Computed values

## NaAgTe (Pnma)
G₀W₀@r2SCAN (with r2SCAN's spin-orbit coupling added) results
calculated least direct gap by G0W0 with spin-orbit coupling: 1.29 eV
calculated excess of the least direct gap over the band gap by G0W0 with spin-orbit coupling: 0.00 eV

## Na3Mg2SbS6 (C2/m)
hybrid DFT (HSE06) results
formation energy: -1.11 eV per atom

## ZnSc3N2 (P63/mmc), neutral N vacancy defect (v_N)
DFT (r2SCAN) results
change of the net moment by a vacancy: -1.34 μB

## fluorite-type CoSi2 (Fm-3m), interstitial He
DFT (r2SCAN) results
binding energy of one added He atom: -2.05 eV
volume that one added He atom takes up: 3.8 Å³
change of the cell's net moment with one He atom added: 0.00 μB